With r²SCAN+rVV10, we obtain for the etch step (*O)3Si(SH) + HF(g) + H2O(g) → (*O)3SiF + H2O(g) + H2S(g) (HF replacing SH, with H2O as the proton's relay) on α-cristobalite SiO2(101) with 4.9 single silanols per nm² (1.63 nm² cell) a Si-F distance at the transition state (a bond that the reaction forms) of 1.72 Å, a O-H distance at the transition state (a bond that the reaction forms) of 0.98 Å, a S-H distance at the transition state (a bond that the reaction forms) of 1.54 Å, a fluorine–hydrogen separation in the transition state for the bond that breaks of 1.83 Å, an oxygen–hydrogen separation in the transition state for the bond that breaks of 1.34 Å and a silicon–sulfur separation in the transition state for the bond that breaks of 2.28 Å.

With r²SCAN+rVV10, we obtain for the etch step (*Si)2(*SiCl)Si• + CHF3(g) → (*Si)2(*SiCl)SiF + CHF2(g) (the dangling bond taking F from CHF3) on Cl-terminated Si(100)-(2×1) (one Cl per dimer atom) (supercell cross-section 1.18 nm²) a Si-F distance at the transition state (a bond that the reaction forms) of 1.92 Å, a fluorine–carbon separation in the transition state for the bond that breaks of 1.70 Å and a lower limit on the imaginary-mode frequency νi at the saddle point of 631 cm^-1.